| Formula | Symmetry | Theory | Cell volume per atom [Å3/atom] |
|---|---|---|---|
| TiIrZnAl | F-43m | DFT (r2SCAN) | 14.3 |